## NO* on Si-terminated Mo5Si3(110)
detailed balance with unit sticking on rev-vdW-DF2 results
remark: this method missed its lab check on binding energies
log10 k_des (s⁻¹) at 200 °C: -12.4
log10 k_des (s⁻¹) at 300 °C: -7.2
log10 k_des (s⁻¹) at 400 °C: -3.6

## adsorbed Al(CH3)F2 on Rh(111)
detailed balance with unit sticking on optB88-vdW//rev-vdW-DF2 results
remark: the same calculation in rev-vdW-DF2 missed its lab check on binding energies; some starts fell apart, so it may be short-lived
log10 k_des (s⁻¹) at 200 °C: 4.0
log10 k_des (s⁻¹) at 300 °C: 6.2
log10 k_des (s⁻¹) at 400 °C: 7.7